First-principles data

1. cubic MgO (space group Fm$\bar{3}$m), Mg vacancy defect (Vac$_{Mg}$), charge-state-specific ground-state geometry: DD-r2SCAN (remark: not checked against measurements) ε(−1/0) − E$_v$ 1.89 eV, linear pressure coefficient of ε(0/-1) − E$_{VBM}$ 2 meV/GPa, pressure coefficient of the depth of the (0/-1) charge transition level below the conduction band edge 62 meV/GPa